DFT results

r2SCAN ΔSCF on r2SCAN+rVV10 geometries predicts that a surface Co atom (bonded to H and 7 Si; 0.6 Å below the adsorbate-free surface's top heavy atom) beside reacted HBr (split into Br (on Co and Si) and H (on Co)) on pristine CoSi2(111) terminated by a complete Si–Co–Si triple layer (surface coverage 0.91 nm⁻²) (remark: its lab check passed, but had no case like this; its calibration, in a metal, may not carry over; other products may be lower) has an E_B(Co 2p3/2) (E_F = 0, calibrated to one experimental line) of 778.54 eV.
r2SCAN ΔSCF on r2SCAN+rVV10 geometries gives a surface Co atom (bonded to 9 Co, and to C of the adsorbate; 0.1 Å above the adsorbate-free surface's top heavy atom; one of 3 alike) beside reacted GaEt3 (split into C4H10Ga (on Co) and C2H5 (on Co)) on pristine Co(0001) (surface coverage 1.19 nm⁻²) (remark: its lab check passed, but had no case like this; its calibration, in a metal, may not carry over; other products may be lower; about the mean of a spin-split line) an E_B(Co 2p3/2) (E_F = 0, calibrated to one experimental line) of 778.36 eV.